Simulation summary

compound & system & functional & remark & specific surface energy [J m⁻²] & lab value \\
\hline
face-centered cubic Ag(311) surface & slab thickness = 9.8 Å & PBEsol+D3(BJ) & doubtful: it includes the strain energy of another functional's geometry & 1.81 & Ag (Fm-3m): mean surface energy 1.13 J/m² (solid-vapor interface) \\